r2SCAN+rVV10 predicts that I-42d AgInSe2(110) on Fm-3m K2S(110) has an ideal work of separation (W_sep) of 0.672 J/m², a minimum distance across the interface d_min of 2.42 Å and an interface dipole (ID) of 2.12 eV.
r2SCAN+rVV10 gives MoSe2(0001) [P63/mmc] on CdP2(110) [Pna21] an ideal work of separation (W_sep) of 0.364 J/m², a minimum distance across the interface d_min of 2.93 Å and an interface dipole (ID) of -0.110 eV.